[DD-PBE0 on HSE06 geometries] wurtzite GaN (P63mc), Be on Ga's site next to interstitial F, charge -1, spin 1/2, about Cs symmetry, nucleus: Ga with 4 N at 1.87 to 1.96 Å, 1.87 Å from the atom with the most spin (remark: the isotropic part lacks core polarization): isotropic ⁶⁹Ga hyperfine coupling a = -96.4 MHz, axial ⁶⁹Ga hyperfine coupling b (A∥ = a + 2b) = 1.40 MHz
[HSE06 on r2SCAN geometries] a-Ga-Zn-O (cation ratio Ga:Zn = 2:1), O atom (bonded to 3 Ga; to 2 Ga without the defect; 3.33 Å from the defect) at interstitial H (charge -1; as a hydroxyl; nearest metals Ga at 2.5 Å, Ga at 2.7 Å, Ga at 3.1 Å, Ga at 3.3 Å and Ga at 3.3 Å) (remark: such values missed their lab check; a learned potential made the glass; metals trap two of the electrons; includes a lasting rearrangement of the glass): quadrupole coupling C_Q of ¹⁷O = 6.41 MHz
[HISS] V_N near the SiO2/Al0.25Ga0.75N interface on the polar faces of Al0.25Ga0.75N, 0.7 Å into the Al0.25Ga0.75N from interface 2, the N face, (000-1), of Al0.25Ga0.75N against SiO2, at a site bonded to 1 Al + 2 Ga + 1 Si (remark: one site in one model; a metastable level in HSE06; the defect moves or rebonds away from this site; includes a wider rearrangement of the stack; its rebonding leaves an atom further out short of a bond; the same calculation in HSE06 missed its lab check): transition level above valence band of Al0.25Ga0.75N (+3/+2) = 2.40 eV, transition level above valence band of Al0.25Ga0.75N (+2/+1) = 0.99 eV
[rev-vdW-DF2] F_ad on the (10-11) face of Ru, 1.5 F/nm², most stable site: largest displacement of a host atom = 0.04 Å, strain energy of the host lattice = 0.04 eV
[r2SCAN] sphalerite-type cadmium telluride, vacancy–H complex (V_Cd–H_i), charge state +1 (remark: such values missed their lab check, which had only other elements): initial-state Te 3d binding-energy shift from the perfect crystal (one atom 5.1 Å from the defect's centre, the lower in value of 2 sorts there) = 0.18 eV, initial-state Te 3d binding-energy shift from the perfect crystal (mean over 2 atoms 5.1 Å from the defect's centre, the higher in value of 2 sorts there) = 0.38 eV, initial-state Cd 3d binding-energy shift from the perfect crystal (one atom 5.1 Å from the defect's centre, the lower in value of 2 sorts there) = 0.00 eV, initial-state Cd 3d binding-energy shift from the perfect crystal (one atom 5.1 Å from the defect's centre, the higher in value of 2 sorts there) = 0.60 eV, initial-state Cd 3d binding-energy shift from the perfect crystal (mean over 2 atoms 5.2 Å from the defect's centre, the lower in value of 2 sorts there) = 0.19 eV, initial-state Cd 3d binding-energy shift from the perfect crystal (one atom 5.2 Å from the defect's centre, the higher in value of 2 sorts there) = 0.60 eV
[r2SCAN-D4/SMD//B3LYP-D4] HF2⁻/NH4⁺-driven aqueous cleavage of the Si-N bond in the SiO_xN_y model cluster Si(OSiH3)3-NHSiH3, 3 more waters included explicitly, 1 mol dm⁻³ etchant with its components already associated, proceeds associatively (remark: this method missed its lab check; ωB97M-V's Si-N barriers are far below those from measured etch rates): Gibbs energy barrier at 25 °C (largest rise from the reactants or any minimum reached first) = 45.6 kJ/mol, log10 of the Eyring rate per bond in s⁻¹ (25 °C, 1 mol/L of preassociated etchant) = 4.8
[HSE06] wurtzite AlN (P63mc), Ge on Al's site next to Y on Al's site, charge 0, spin 1/2, about C1 symmetry, nucleus: Ge with 4 N at 1.91 to 1.96 Å, part of the defect and with the most spin (remark: this charge is never the stable one): net spin on the atom (in its Voronoi cell) = 0.276 electrons, net s spin on the atom (in its PAW sphere) = 0.070 electrons, net p spin on the atom (in its PAW sphere) = 0.060 electrons, net d spin on the atom (in its PAW sphere) = 0.024 electrons
[r2SCAN+rVV10] BCl3 adsorbed on bare rutile GeO2(110), coverage 0.93 per nm², intact (remark: not checked against measurements; depends on the slab's thickness; at best metastable, as a reacted form is lower in r2SCAN+rVV10): adsorption energy (negative if bound) = -0.74 eV